Calculations on BaCaPd (P21/m) with GGA-PBEsol yield a Debye temperature from elastic constants of 149.5 K.